Computed values

| Compound | Space group | Case | Functional | Result |
|---|---|---|---|---|
| Zr5Te6 | P-3m1, #164 | hafnium substitutional on zirconium (Hf_{Zr}) (site 4 of 4), 1 in every 15 substituted | r²SCAN | lattice parameter along the a axis 11.81 Å; unit-cell edge length c 7.146 Å; mean distance between the dopant and its 11 nearest neighbours 3.250 Å; relative variation of the volume per atom -0.219 % |
| Fe6Co4PtNi | Amm2 | Al substituting for Co (next to 5 Co, 8 Fe and 1 Ni), 1 in 12 | PBEsol | lattice parameter along the a axis 2.641 Å; b 6.583 Å; unit-cell edge length c 15.77 Å; mean distance between the dopant and its 14 nearest neighbours 2.643 Å; relative variation of the volume per atom 0.199 % |
| Sn4InCu2Au | P-3m1, #164 | - | r²SCAN | lattice parameter along the a axis 4.353 Å; unit-cell edge length c 10.74 Å |
| GaAl2P3 | P21 | Hg substituting for Ga, 1 in 4 | r²SCAN | lattice parameter along the a axis 3.848 Å; b 6.406 Å; unit-cell edge length c 10.31 Å; mean distance between the dopant and its 4 nearest neighbours 2.513 Å; relative variation of the volume per atom 1.652 % |
| Ta2PtSe6 | - | molybdenum substitutional on tantalum (Mo_{Ta}) in a sheet, 1 in every 6 substituted | r²SCAN | lattice parameter along the a axis 3.385 Å; b 18.95 Å; z_max − z_min of the atomic positions 3.894 Å; mean distance between the dopant and its 7 nearest neighbours 2.604 Å; ΔA_atom/A_atom -1.225 % |
| Au3Ag4In5 | Cm | Cd substituting for In (next to 4 Ag, 2 Au and 3 In), 1 in 15 | r²SCAN | lattice parameter along the a axis 9.530 Å; b 5.692 Å; unit-cell edge length c 9.509 Å; mean distance between the dopant and its 9 nearest neighbours 2.997 Å; relative variation of the volume per atom -0.544 % |
| GaCo3C | Pm-3m, #221 | silicon substitutional on carbon (Si_{C}), 1 in every 7 substituted | r²SCAN | lattice parameter along the a axis 3.734 Å; mean distance between the dopant and its 6 nearest neighbours 2.212 Å; relative variation of the volume per atom 3.106 % |
| Al3CuRh4 | R-3m, #166 | - | r²SCAN | lattice parameter along the a axis 4.194 Å; unit-cell edge length c 20.58 Å |
| ErNaRb2F6 | Fm-3m, #225 | lutetium substitutional on erbium (Lu_{Er}), 1 in every 4 substituted | PBEsol | lattice parameter along the a axis 8.813 Å; mean distance between the dopant and its 6 nearest neighbours 2.121 Å; relative variation of the volume per atom -0.380 % |
| Ag2Au6Ge | Cmmm, #65 | - | r²SCAN | lattice parameter along the a axis 7.994 Å; b 14.19 Å; unit-cell edge length c 2.841 Å; volumetric mass density 15.15 g/cm3; mean nearest-neighbour distance 2.741 Å; shortest interatomic contact 2.698 Å |
| Sc2ZnAl3 | Pmm2 | Li substituting for Zn, 12.5% Li | r²SCAN | lattice parameter along the a axis 3.193 Å; b 4.424 Å; unit-cell edge length c 7.649 Å; mean distance between the dopant and its 3 nearest neighbours 2.528 Å; relative variation of the volume per atom 0.382 % |
| AlIn3Zn2O8 | R-3m, #166 | - | r²SCAN | lattice parameter along the a axis 6.201 Å; unit-cell edge length c 15.00 Å |
| ordered FrCl0.25Br0.75 | Pm-3m, #221 | tellurium substitutional on bromine (Te_{Br}), 1 in every 12 substituted | HSE06 | lattice parameter along the a axis 7.470 Å; mean distance between the dopant and its 6 nearest neighbours 3.847 Å; relative variation of the volume per atom 1.579 % |
| Cs2TcBr4I2 | I4/mmm | - | r²SCAN | lattice parameter along the a axis 7.945 Å; unit-cell edge length c 10.52 Å |
| MoV4Zr | F-43m, #216 | niobium substitutional on vanadium (Nb_{V}), 1 in every 16 substituted | r²SCAN | lattice parameter along the a axis 7.187 Å; mean distance between the dopant and its 6 nearest neighbours 2.603 Å; relative variation of the volume per atom 1.467 % |
| SnGe8Si3 | Pm, #6 | - | r²SCAN | lattice parameter along the a axis 6.969 Å; b 4.019 Å; unit-cell edge length c 9.844 Å |